Computed values

| crystal | system | theory | remark | net growth per cycle of rhodium at a deposition temperature of 100 °C [atoms/nm²] | net growth per cycle of rhodium at a deposition temperature of 200 °C [atoms/nm²] | net growth per cycle of rhodium at a deposition temperature of 300 °C [atoms/nm²] |
|---|---|---|---|---|---|---|
| thermal ALD of Rh on Rh(100) from RhCp(CO)2, then HCOOH | doses: 10 Pa for 2 s then 100 Pa for 10 s, with 5 s purges | a mean-field microkinetic model on optB88-vdW//rev-vdW-DF2 (worse than guessing on published processes) | this model missed its lab check; the precursor already loosens a ligand as it lands; the model has no sink for the precursor's carbon, so any that stays limits growth; saturation is unsure, as dense layers rebuild the surface; no growth of Rh, with solid C favoured; that may be false, as this functional puts deposition too far uphill | 0.025 | 0.00 | 0.041 |